r2SCAN predicts that Zn3Ni4Ta2 [P-3m1, #164] has a nearest neighbours (Ni–Ni) of 2.44 Å, a nearest neighbours (Ni–Zn) of 2.49 Å and a nearest neighbours (Ta–Ni) of 2.51 Å.
r2SCAN gives AlMnV [I4mm, #107] a nearest neighbours (V–Mn) of 2.54 Å and a nearest neighbours (Mn–Al) of 2.66 Å.
r2SCAN predicts that CuPdNb3 [I4mm, #107] has a nearest neighbours (Pd–Cu) of 2.69 Å, a nearest neighbours (Nb–Cu) of 2.73 Å, a nearest neighbours (Nb–Pd) of 2.77 Å and a nearest neighbours (Nb–Nb) of 2.80 Å.
r2SCAN predicts that RuGe4P4 [P1, #1] has a nearest neighbours (Ge–P) of 2.30 Å and a nearest neighbours (Ru–P) of 2.37 Å.
r²SCAN+rVV10 predicts that C22H24N4O10 [P-1] has a nearest neighbours (H–O) of 0.99 Å, a nearest neighbours (C–H) of 1.08 Å, a nearest neighbours (C–O) of 1.22 Å, a nearest neighbours (N–N) of 1.26 Å, a nearest neighbours (C–N) of 1.32 Å and a nearest neighbours (C–C) of 1.39 Å.
r²SCAN+U predicts that FeCuLa2O6 [P21/c, #14] has a nearest neighbours (Fe–O) of 1.97 Å, a nearest neighbours (Cu–O) of 1.99 Å and a nearest neighbours (La–O) of 2.42 Å.
r²SCAN+U gives quadruple perovskite TmCu3Mn4O12 [Im-3] a nearest neighbours (Mn–O) of 1.91 Å, a nearest neighbours (Cu–O) of 1.96 Å and a nearest neighbours (Tm–O) of 2.50 Å.
r²SCAN+rVV10 predicts that NpU3Tl3S8 [R-3m, #166] has a nearest neighbours (U–S) of 2.77 Å, a nearest neighbours (Np–S) of 2.79 Å and a nearest neighbours (Tl–S) of 3.22 Å.
r²SCAN+U predicts that Mn4K11O16 [I-42m, #121] has a nearest neighbours (Mn–O) of 1.67 Å and a nearest neighbours (K–O) of 2.55 Å.
r2SCAN predicts that CuHg2Pt2O6 [C2/m] has a nearest neighbours (Cu–O) of 2.01 Å, a nearest neighbours (Pt–O) of 2.02 Å and a nearest neighbours (Hg–O) of 2.67 Å.
r²SCAN+U gives Co2CaO4 [I41/a, #88] a nearest neighbours (Co–O) of 1.83 Å and a nearest neighbours (Ca–O) of 2.40 Å.
r2SCAN predicts that Be2SrAs2 [P-3m1, #164] has a nearest neighbours (Be–As) of 2.33 Å and a nearest neighbours (Sr–As) of 3.08 Å.
r2SCAN predicts that Co5WTi6 [Cmmm, #65] has a nearest neighbours (Ti–Co) of 2.58 Å and a nearest neighbours (Ti–W) of 2.63 Å.
r2SCAN predicts that Sc4MnZn [P-1] has a nearest neighbours (Mn–Mn) of 2.74 Å and a nearest neighbours (Sc–Zn) of 2.75 Å.
r²SCAN+rVV10 gives LiBa3US6 [R-3c] a nearest neighbours (U–S) of 2.61 Å, a nearest neighbours (Li–S) of 2.85 Å and a nearest neighbours (Ba–S) of 3.15 Å.
r2SCAN predicts that Ni5GeSb [P4/mmm, #123] has a nearest neighbours (Ni–Ge) of 2.47 Å, a nearest neighbours (Ni–Ni) of 2.47 Å and a nearest neighbours (Ni–Sb) of 2.54 Å.
r2SCAN predicts that ScVO8Se2 [P21/c, #14] has a nearest neighbours (V–O) of 1.58 Å, a nearest neighbours (Se–O) of 1.67 Å and a nearest neighbours (Sc–O) of 2.07 Å.
r2SCAN predicts that ScCe2Li3Se6 [C2/m, #12] has a nearest neighbours (Li–Se) of 2.71 Å, a nearest neighbours (Sc–Se) of 2.75 Å and a nearest neighbours (Ce–Se) of 2.95 Å.
r²SCAN+U+rVV10 gives ilesite (MnSO4·4H2O) a nearest neighbours (H–O) of 0.97 Å, a nearest neighbours (S–O) of 1.47 Å and a nearest neighbours (Mn–O) of 2.15 Å.
r2SCAN predicts that AlGaRu2 [Fm-3m, #225] has a nearest neighbours (Ru–Al) of 2.59 Å and a nearest neighbours (Ru–Ga) of 2.59 Å.
r²SCAN+rVV10 gives SnPt2Te3 [P-3m1, #164] a nearest neighbours (Pt–Te) of 2.66 Å and a nearest neighbours (Pt–Sn) of 2.77 Å.
r²SCAN+U predicts that orthorhombic perovskite PuSrO3 has a nearest neighbours (Pu–O) of 2.23 Å and a nearest neighbours (Sr–O) of 2.51 Å.
r2SCAN predicts that PtAg2 [P-3m1] has a nearest neighbours (Ag–Ag) of 2.82 Å and a nearest neighbours (Pt–Pt) of 2.82 Å.
r2SCAN predicts that Sn2GaPtBa [I4mm, #107] has a nearest neighbours (Pt–Ga) of 2.48 Å, a nearest neighbours (Pt–Sn) of 2.70 Å and a nearest neighbours (Ba–Ga) of 3.52 Å.